Simulation summary

PBEsol ΔSCF on r2SCAN+rVV10 geometries run on amorphous SiO2 with 4.1 OH groups/nm², N atom (bonded to 2 C and Al) of intact adsorbed Al(NMe2)3, at a coverage of 0.69/nm² (remark: its lab check passed, but had no case like this; one small patch, and a learned potential made the glass; the surface is metastable, as it has a lower form; at best metastable, as a reacted form is lower) finished: N 1s binding energy (referenced to the vacuum level of the adsorbate-free surface, calibrated to one measured line) = 403.42 eV
HSE06 ΔSCF on r2SCAN+rVV10 geometries run on β-Si3N4(10-10) surface with 4.5 NH2 and 4.5 NH groups per nm², surface N atom (bonded to H and 2 Si; 2.2 Å below the surface's top heavy atom; one of 6 alike) (remark: its lab check passed, but had no case like this) finished: vacuum-referenced N 1s core-level binding energy calibrated against one experimental peak = 401.51 eV, N 1s chemical shift referenced to the substrate's own N 1s line = 0.11 eV